Tl2PbI2Cl2 (Cm) by HSE → mean electron mass 0.72 m_e
Ba2HfZrSi2O10 (P-1) by vdW-DF → mean electron mass 1.44 m_e
MgScNO (Pmma, orthorhombic) by r2SCAN+D3(BJ)-ATM → mean electron mass 0.73 m_e
ordered NaLiS₀.₅Se₀.₅ (P4mm, tetragonal) by r²SCAN → mean electron mass 0.31 m_e
RbAgH₂Cl₄ (I222, orthorhombic) by mTASK → mean electron mass 0.74 m_e
K₃VS₂Se₂ (Cmm2, orthorhombic) by LDA → mean electron mass 3.32 m_e
NaNCO (R3m), at 2.5 GPa by LDA → mean electron mass 0.63 m_e
Si3H12GaN (R3m) by rVV10 → mean electron mass 1.02 m_e
KLaSe₂ (P6₃/mmc, hexagonal) by GGA-PBEsol → mean electron mass 0.66 m_e
Y₄GaN₅ (Immm, orthorhombic) by LDA → mean electron mass 0.25 m_e
LaLuO₃ (lanthanum lutetium oxide) (P6̄m2, hexagonal) by r2SCAN+D3(BJ) → mean electron mass 0.53 m_e
ZrSi4C5 (P3m1) by GGA-PBEsol → mean electron mass 0.70 m_e